When Lu₂MnFeO₆ [P2₁/c] is calculated with r²SCAN, the ΔEf is -2.88 eV atom⁻¹.

We ran r²SCAN+rVV10 on a CaAuBi(20-23) slab [P6₃/mmc] (remark: perhaps lowered by a distortion) and found that its surface energy γ is 0.65 J/m².